Computed values

[r2SCAN+U+rVV10] MnAgCl3 in Pm-3m, No. 221: ΔH_f = -0.97 eV per atom
[DFT-HSE06] Hf2Lu2Ba2O9 in P3, No. 143: calculated lowest direct bandgap = 5.14 eV, crystallographic density D_x = 8.73 g/cc, E_hull (compound itself excluded from the hull) = 69 meV atom⁻¹